crystal	symmetry	method	VRH shear modulus G [GPa]	VRH Young's modulus [GPa]	elastic stiffness constant C11 [GPa]	elastic stiffness constant C12 [GPa]	elastic stiffness constant C13 [GPa]	elastic stiffness constant C33 [GPa]
TaTiPd2	P4mm, no. 99	PET-MAD-S 1.6 (machine-learned potential)	56.53	151.7	192.0	150.3	138.2	198.1